formula  space group  system  theory  remark  result
SrPb3S4  Cmmm  Sb-on-S substitution (next to 5 Pb and 1 Sr), 1 of 16 replaced  DFT (r2SCAN)  doubtful  net spin magnetisation per cell 0.407 μ_B; highest spin magnetic moment among all atomic sites 0.144 μ_B
Hf9TaNb2O3  P-3m1  -  DFT (PBEsol)  doubtful: the cell and its end members may not have kept one structure  enthalpy of mixing ΔH_mix from the Pm-3m end members Hf3NbO and Hf3TaO -0.319 meV per atom
Au8Ga3Sn2  C2/m  (100) surface, 13.4 Å film  hybrid DFT (HSE06)  -  calculated E_gap 0.00 eV
MnFeGe(010) surface  Pmmn  film 9.4 angstroms in thickness  HSE12s  -  work function Φ 4.37 eV